Task: estimate the DFT-r2SCAN result for oxygen interstitial (O_i) in amorphous InGaZnO4 (at a site where it rests at charge 0 as a peroxide ion, with O bonded to In at 2.15 Å, Ga at 2.20 Å, In at 2.30 Å, and O bonded to Ga at 1.95 Å, Zn at 2.13 Å) (remark: a learned potential made the glass; not checked against measurements, and a related check on crystals missed; the RPA puts such levels lower in energy; one site in one model; includes a lasting rearrangement of the glass).
Answer: charge-state transition level (−2/0) under the CBM 0.61 eV